Within DFT (PBEsol), the neutral O vacancy (site 3 of 3) in h-LiMnBO3 (36-atom supercell) (remark: not the ground state) is found to have a theoretical widest gap near the Fermi level of 1.256 eV and a theoretical gap between filled and empty levels of 1.256 eV.

Within MEAM (force field), Pd4Ni (101) (No. 139) (8.1 Å thin film) is found to have a surface energy of 1.70 J/m².